Simulation summary

compound; case; method; average bond distance of Ga to its bonded neighbors [Å]; average bond distance of Zr to its bonded neighbors [Å]
gallium- and fluorine-doped tetragonal Hf₀.₅Zr₀.₅O₂ (space group P42/nmc) with Ga on 3.12% of the cation sites and F on 1.56% of the anion sites; cell and ions relaxed to zero stress, single Zr₁₆Hf₁₅GaO₆₃F SQS cell; r2SCAN+rVV10; 1.886; 2.149